Calculated properties

compound	space group	case	functional	average distance between the defect H and its 2 neighbouring W atoms in a supercell of 72 lattice sites sampled at a single k-point [Å]	net integrated spin magnetization [μB]
2H-Se2W	#194	rhenium replacing tungsten paired with hydrogen at an interstitial site, 2H, lattice fixed at experiment, q = +1, C2v	r²SCAN	1.837	1